Computed values

HSE06 ΔSCF on r2SCAN+rVV10 geometries run on H-terminated Si0.5Ge0.5(100)-(2×1) (one H per dimer atom), Mg atom (in C5H5Mg; bonded to 5 C, and to Si of the surface) of the adsorbed product of the step Si-H* + MgCp2 → Si-Mg(C5H5)* + CpH, coverage 0.82 per nm² (remark: not checked against measurements; one random arrangement of the alloy; the product may have lower forms) finished: chemical shift of the Mg 2p3/2 binding energy relative to Mg bonded to 10 C in gaseous MgCp2 = -1.33 eV
PBEsol ΔSCF on r2SCAN+rVV10 geometries run on bare MgO(100), surface Mg atom (bonded to 5 O, and to C of the adsorbate; level with the adsorbate-free surface's top heavy atom) beside intact adsorbed hexafluoroacetylacetone (enol), coverage 0.71 per nm² (remark: its lab check passed, but had no case like this; at best metastable, as a reacted form is lower; a bond of the surface opens) finished: ΔBE(Mg 2p3/2) vs. the substrate peak = 0.51 eV